First-principles data

La5Th3Ge6 (lanthanum thorium germanide) in P1, (1 -2 0) slab; r²SCAN; surface energy γ: 1.05 J/m2
Sr2BeSb2 (strontium beryllium antimonide) in Pnma, (1 0 1) slab; r²SCAN+rVV10; surface energy γ: 0.69 J/m2
pyrochlore thallium iridate, (2 1 1) slab; r²SCAN; surface energy γ: 1.34 J/m2
ScAlO3 (scandium aluminate) in P63cm, (10-10) slab; r²SCAN; surface energy γ: 1.46 J/m2
uzonite (tetraarsenic pentasulfide), (1 1 -1) slab; r²SCAN+rVV10; surface energy γ: 0.18 J/m2
Ca3TiO5 in P4/mmm, (110) surface; r²SCAN; surface energy γ: 0.74 J/m2
Ca2Nb2O7 in Fd-3m, (211) surface; r²SCAN; surface energy γ: 1.33 J/m2
Cd2SiAs2Br2 in I-42d, (101) surface; r²SCAN+rVV10 (remark: perhaps lowered by a distortion); surface energy γ: 0.48 J/m2
Sr2CaONF in Imm2, (1 0 3) slab; r²SCAN; surface energy γ: 0.59 J/m2
hexagonal close-packed platinum, (0001) slab; r²SCAN; surface energy γ: 1.16 J/m2 [expt.: Pt (Fm-3m): mean surface energy 2.28 J/m² (polycrystal)]
Tl2CdGeTe4 in I-42m, (1 1 0) slab; r²SCAN+rVV10 (remark: may be polar); surface energy γ: 0.54 J/m2
Sr16Bi7PdPtSc7O48 in P1, (0 0 1) slab; r²SCAN; surface energy γ: 1.14 J/m2
VFe3B4 (vanadium iron boride) in Pmm2, (1 1 0) slab; r²SCAN; surface energy γ: 2.51 J/m2
CaRh2ZnP (calcium rhodium zinc phosphide) in P4/nmm, (1 1 1) slab; r²SCAN; surface energy γ: 1.21 J/m2
Fe8Ga intermetallic in R-3, (10-11) slab; r²SCAN; surface energy γ: 2.35 J/m2
CaPd2As2 (calcium palladium arsenide) in Pccn, (0 1 1) slab; r²SCAN; surface energy γ: 0.73 J/m2